[r2SCAN] antifluorite Mg2C, -1.5% (001) biaxial strain: mean atomic volume = 13 Å3/atom